hexagonal Dy3NiGaSe7 (dysprosium nickel gallium selenide) (P6_3) | r2SCAN shifted to the HSE06 gap | refractive index in the long-wavelength limit 2.73 | ion-clamped dielectric constant 7.43 | n(589 nm) 3.01 | optical birefringence (λ → ∞) 0.048 | double refraction for 589 nm light 0.123 | photon energy hν at the 1 per micron onset of direct absorption 2.32 eV
monoclinic TcBaO4Br (C2/m) | r2SCAN+rVV10 | hole effective mass along c 0.74 m_0
tetragonal intermetallic Ba2Ir3AuSn4 (P-4m2) | r²SCAN | Vzz at the Ba nucleus 2.97 ×10²¹ V/m² | electric field gradient asymmetry η at the barium nucleus 0.37 | magnitude of CQ(Ba) 17.0 MHz | frequency of the uppermost Ba NQR line 8.67 MHz
monoclinic intermetallic Cu2Au3Ga2 (C2/m) | r²SCAN | ρ × λ (worst axis) 12.5 ×10⁻¹⁶ Ω m²